Computed values

## trigonal SrAl2SnO6 in P-3m1
vdW-DF3-opt2 results
calculated min. direct gap: 0.998 eV

## triclinic C10H16N2Se2 in P-1, at 1 GPa
HSE06+BSE results
lowest direct exciton binding energy: 1.081 eV
E_opt (first bright exciton): 2.755 eV

## trigonal Mn2Co3Ga in P-3m1
r²SCAN results
DOS near E_F (about ±0.4 eV): 0.683 states/eV per atom
spin polarization near the Fermi level: 42.23 %
maximum local spin moment: 2.875 μB

## Cu2GaAlS4 in I-4, +1.5% uniaxial strain along [110]
GLLB-SC results
calculated min. direct gap: 2.845 eV